Within LC-ωPBE, a Si dangling bond (backed by two Si and one Ge) near the interface of SiO2 on Si0.75Ge0.25(110) strained to Si (0.8 Å into the Si0.75Ge0.25 from interface 2, total charge 0, reaction: Si• + HF → Si-F + H) (remark: one path at one site in one model; the released atom ends up bonded, not free; not checked against measurements) is found to have a ΔE‡ (forward) of 1.63 eV, a backward barrier of 1.47 eV and a total-energy change from initial to final state of 0.16 eV.
a near-interface N dangling bond back-bonded to three Al atoms in Al2O3/Al0.25Ga0.75N(0001) (1.1 Å into the Al0.25Ga0.75N from interface 2, the N face, (000-1), of Al0.25Ga0.75N against Al2O3, total charge 0, reaction: N-H + H′2 → N-H′ + HH′) was studied in r2SCAN+rVV10 (remark: one path at one site in one model; not checked against measurements), where its ΔE‡ (forward) equals 1.97 eV, its backward barrier equals 1.97 eV and its total-energy change from initial to final state equals 0.00 eV.